Simulation summary

crystal; space group; case; functional; work function [eV]
Mg2Rh6C; Fm-3m, #225; (111) face, 9.0 Å film; DFT-PBEsol; 4.8
Sc3Pt2Ga3; -; thin (10-10)-oriented layer, about 12 Å thick (on the ordered crystal's own axes); DFT-HSE06; 3.6